First-principles data

HSE06 run on missing oxygen atom with 2 added hydrogen atoms near the GaN(1-100)/SiO2 interface, 0.7 Å into the a-SiO2 from interface 1 (remark: one site in one model; this method missed its lab check) finished: isotropic Ga-69 hyperfine coupling of the atom with the most spin (charge state +1) = 1792.9 MHz